First-principles data

formula, space group, functional, remark, result, measured
CuAu-ordered copper gallium diselenide, -, r²SCAN+rVV10, -, shear modulus (Hill average) 31.45 GPa; Young's modulus (Hill average) 82.59 GPa; elastic constant C11 123.8 GPa; elastic constant C12 36.38 GPa; elastic constant C13 60.50 GPa; elastic constant C33 100.3 GPa, -
rhombohedral GaInC3N6, #161, PET-MAD-S 1.6 (machine-learned potential), -, shear modulus (Hill average) 33.40 GPa; Young's modulus (Hill average) 88.27 GPa; highest zone-centre vibration of the computed cell 2141 cm⁻¹; energy of mixing from Ga2C3N6 and In2C3N6 in the R-3c structure 8.793 meV/atom; Poisson's ratio (Hill average) 0.321; longitudinal speed of sound in a polycrystal 5.880 km/s, -
monoclinic GeCSi10, #8, GFN1-xTB (tight binding), -, shear modulus (Hill average) 46.53 GPa; Young's modulus (Hill average) 118.5 GPa; highest zone-centre vibration of the computed cell 570.3 cm⁻¹; energy of mixing from GeSi5 and CSi5 in the C2/m structure 3.561 meV/atom; Poisson's ratio (Hill average) 0.274; Vickers hardness (empirical estimate) 7.027 GPa, -
Si3GeO8, C2, rigid-ion Morse (force field), -, shear modulus (Hill average) 31.94 GPa; Young's modulus (Hill average) 43.57 GPa, -
cubic ordered CdTe0.75Se0.25, #215, MACE-MPA-0 (machine-learned potential), -, shear modulus (Hill average) 11.86 GPa; Young's modulus (Hill average) 31.88 GPa; energy of mixing from CdTe and CdSe in the F-43m structure 10.94 meV/atom; Poisson's ratio (Hill average) 0.344; longitudinal speed of sound in a polycrystal 3.041 km/s; transverse speed of sound in a polycrystal 1.482 km/s, -
cubic BaTiO3, Pm-3m, PBEsol, -, shear modulus (Hill average) 116.7 GPa; Young's modulus (Hill average) 287.9 GPa; Poisson's ratio (Hill average) 0.234; longitudinal speed of sound in a polycrystal 7.366 km/s; transverse speed of sound in a polycrystal 4.342 km/s; elastic Debye temperature 617.0 K, "Young's modulus 120 GPa (cubic, ceramic, above Tc); BaTiO3 (P4mm): shear modulus 37 GPa (298 K), longitudinal speed of sound 5.3 km/s (piezoelectric transducer material), transverse speed of sound 3160 m/s (298 K, poled ceramic, constant D); BaTiO3 (tetragonal, P4mm): Poisson's ratio 0.332 (polycrystal, 293 K, isotropic average from single-crystal data)"
cubic SnTiSrBaO6, #216, rigid-ion Morse (force field), -, shear modulus (Hill average) 90.58 GPa; Young's modulus (Hill average) 228.6 GPa; highest zone-centre vibration of the computed cell 832.7 cm⁻¹; Poisson's ratio (Hill average) 0.262; longitudinal speed of sound in a polycrystal 6.734 km/s; transverse speed of sound in a polycrystal 3.825 km/s, -
diamond-cubic Ge, Fd-3m, PBEsol, doubtful, shear modulus (Hill average) 46.61 GPa; Young's modulus (Hill average) 113.7 GPa; elastic constant C11 114.2 GPa; elastic constant C12 44.38 GPa; elastic constant C44 56.56 GPa; Poisson's ratio (Hill average) 0.220, "shear modulus 54.5 GPa (isotropic aggregate from single-crystal elastic constants), Young's modulus 130.3 GPa (cubic, 298 K), C11 124 GPa (diamond, 298 K, ultrasound), C12 48.3 GPa (single crystal, 298 K), C44 66.66 GPa (single crystal, 298 K), Poisson's ratio 0.26 (296 K)"
cubic ordered Mg0.5Cd0.5Cr2Se4, #216, PBEsol, -, shear modulus (Hill average) 25.01 GPa; Young's modulus (Hill average) 67.47 GPa; highest zone-centre vibration of the computed cell 293.8 cm⁻¹; largest spin moment on one atom 2.800 μB; energy of mixing from CdCr2Se4 and MgCr2Se4 in the Fd-3m structure -0.195 meV/atom; Poisson's ratio (Hill average) 0.349, -
monoclinic SnGeSi4O12, #5, SevenNet-0 (machine-learned potential), -, shear modulus (Hill average) 29.22 GPa; Young's modulus (Hill average) 66.66 GPa; highest zone-centre vibration of the computed cell 1084 cm⁻¹; energy of mixing from GeSi2O6 and SnSi2O6 in the C2 structure 4.042 meV/atom; Poisson's ratio (Hill average) 0.141; longitudinal speed of sound in a polycrystal 4.678 km/s, -
monoclinic ordered PdGe0.5Si0.5, #4, PET-MAD-S 1.6 (machine-learned potential), -, shear modulus (Hill average) 17.17 GPa; Young's modulus (Hill average) 47.48 GPa, -
tetragonal ordered Al0.2In0.4Ga0.4P, #119, PET-OMAD-S (machine-learned potential), -, shear modulus (Hill average) 36.77 GPa; Young's modulus (Hill average) 94.50 GPa; elastic constant C11 130.8 GPa; elastic constant C12 32.11 GPa; elastic constant C13 56.67 GPa; elastic constant C33 107.1 GPa, -
trigonal ordered CuIn0.5Al0.5O2, #164, MACE-MPA-0 (machine-learned potential), -, shear modulus (Hill average) 42.76 GPa; Young's modulus (Hill average) 115.6 GPa; elastic constant C11 172.8 GPa; elastic constant C12 81.48 GPa; elastic constant C13 87.83 GPa; elastic constant C33 378.1 GPa, -
tetragonal ordered Al0.5Ga0.5Sb, #115, PBE, -, shear modulus (Hill average) 29.35 GPa; Young's modulus (Hill average) 73.21 GPa; energy of mixing from GaSb and AlSb in the F-43m structure 3.169 meV/atom; Poisson's ratio (Hill average) 0.247; longitudinal speed of sound in a polycrystal 4.306 km/s; transverse speed of sound in a polycrystal 2.496 km/s, -
hexagonal ordered W0.5Mo0.5SeTe, #187, rev-vdW-DF2, -, shear modulus (Hill average) 35.00 GPa; Young's modulus (Hill average) 83.67 GPa; elastic constant C11 157.2 GPa; elastic constant C12 32.46 GPa, -
orthorhombic ordered K1.5Rb0.5NiO2, #38, PBE, -, shear modulus (Hill average) 13.46 GPa; Young's modulus (Hill average) 34.52 GPa; highest zone-centre vibration of the computed cell 810.9 cm⁻¹; largest spin moment on one atom 1.184 μB; energy of mixing from Rb2NiO2 and K2NiO2 in the I4/mmm structure 5.802 meV/atom; Poisson's ratio (Hill average) 0.283, -
rhombohedral AlScLa2O6, #148, MACE-MPA-0 (machine-learned potential), -, shear modulus (Hill average) 69.46 GPa; Young's modulus (Hill average) 183.9 GPa; highest zone-centre vibration of the computed cell 677.9 cm⁻¹, -
monoclinic NbTa5N3, #8, PET-OMAD-S (machine-learned potential), -, shear modulus (Hill average) 122.5 GPa; Young's modulus (Hill average) 317.6 GPa; highest zone-centre vibration of the computed cell 609.0 cm⁻¹; energy of mixing from Nb2N and Ta2N in the P-31m structure -4.476 meV/atom; Poisson's ratio (Hill average) 0.297; longitudinal speed of sound in a polycrystal 5.385 km/s, -
Hf2GeN4, Imma, PET-OMat-S+D3(BJ) (machine-learned potential), -, shear modulus (Hill average) 95.60 GPa; Young's modulus (Hill average) 245.5 GPa; highest zone-centre vibration of the computed cell 848.0 cm⁻¹; Poisson's ratio (Hill average) 0.284; longitudinal speed of sound in a polycrystal 5.803 km/s; transverse speed of sound in a polycrystal 3.188 km/s, -
monoclinic ordered TiNiGe0.25Si0.75, #6, PET-OMat-S (machine-learned potential), -, shear modulus (Hill average) 83.77 GPa; Young's modulus (Hill average) 214.6 GPa; Poisson's ratio (Hill average) 0.281, -
monoclinic ordered Zn0.25Cd0.75S0.75Se0.25, #8, PET-OMAD-S (machine-learned potential), -, shear modulus (Hill average) 18.76 GPa; Young's modulus (Hill average) 50.98 GPa; highest zone-centre vibration of the computed cell 298.0 cm⁻¹; energy of mixing from Zn4S3Se and Cd4S3Se in the Cm structure 13.85 meV/atom, -
tetragonal InZrN2, #123, PET-MAD-S 1.6 (machine-learned potential), -, shear modulus (Hill average) 114.9 GPa; Young's modulus (Hill average) 290.9 GPa; energy of mixing from InN and ZrN in the Fm-3m structure 136.2 meV/atom; Poisson's ratio (Hill average) 0.266; longitudinal speed of sound in a polycrystal 6.798 km/s; transverse speed of sound in a polycrystal 3.837 km/s, -
tetragonal ordered Sc0.5In0.5N, #123, PBEsol, -, shear modulus (Hill average) 120.9 GPa; Young's modulus (Hill average) 300.3 GPa; energy of mixing from ScN and InN in the Fm-3m structure 76.67 meV/atom; Poisson's ratio (Hill average) 0.242; longitudinal speed of sound in a polycrystal 7.367 km/s; transverse speed of sound in a polycrystal 4.296 km/s, -
Cd2STe, P-4m2, PET-OMat-S+D3(BJ) (machine-learned potential), -, shear modulus (Hill average) 13.24 GPa; Young's modulus (Hill average) 36.37 GPa; elastic constant C11 74.15 GPa; elastic constant C12 30.47 GPa; elastic constant C13 41.28 GPa; elastic constant C33 57.63 GPa, -
rhombohedral ordered CdSi0.5Ge0.5O3, #148, MACE-MPA-0 (machine-learned potential), -, shear modulus (Hill average) 97.93 GPa; Young's modulus (Hill average) 252.9 GPa; highest zone-centre vibration of the computed cell 733.6 cm⁻¹; Poisson's ratio (Hill average) 0.291; longitudinal speed of sound in a polycrystal 6.936 km/s; transverse speed of sound in a polycrystal 3.764 km/s, -
tetragonal ordered In0.5Al0.5Sb, #115, PET-OMat-S (machine-learned potential), -, shear modulus (Hill average) 22.35 GPa; Young's modulus (Hill average) 57.14 GPa; elastic constant C11 77.47 GPa; elastic constant C12 19.13 GPa; elastic constant C13 33.09 GPa; elastic constant C33 61.20 GPa, -
hexagonal ordered CsZnCl1.5Br1.5, #187, PET-OMAD-S (machine-learned potential), -, shear modulus (Hill average) 6.71 GPa; Young's modulus (Hill average) 17.66 GPa; elastic constant C11 27.88 GPa; elastic constant C12 9.41 GPa; elastic constant C13 5.74 GPa; elastic constant C33 48.67 GPa, -
Ta3NbC3, R3m, PET-OMat-S (machine-learned potential), -, shear modulus (Hill average) 104.4 GPa; Young's modulus (Hill average) 276.2 GPa; elastic constant C11 452.4 GPa; elastic constant C12 147.4 GPa; elastic constant C13 177.4 GPa; elastic constant C33 436.6 GPa, -
rhombohedral FePd (iron palladium), #166, EAM (force field), -, shear modulus (Hill average) 52.84 GPa; Young's modulus (Hill average) 143.8 GPa; elastic constant C11 269.6 GPa; elastic constant C12 135.7 GPa; elastic constant C13 113.7 GPa; elastic constant C33 282.4 GPa, -
tetragonal ZrAs2S6, #84, PET-OMAD-S (machine-learned potential), -, shear modulus (Hill average) 7.67 GPa; Young's modulus (Hill average) 19.56 GPa; elastic constant C11 24.90 GPa; elastic constant C12 -0.46 GPa; elastic constant C13 6.84 GPa; elastic constant C33 78.40 GPa, -
orthorhombic ordered NbW0.5Mo1.5, #35, PET-OMat-S (machine-learned potential), -, shear modulus (Hill average) 82.42 GPa; Young's modulus (Hill average) 220.5 GPa, -
monoclinic ordered SrHf0.5Zr0.5N2, #12, PBEsol, -, shear modulus (Hill average) 120.2 GPa; Young's modulus (Hill average) 290.6 GPa, -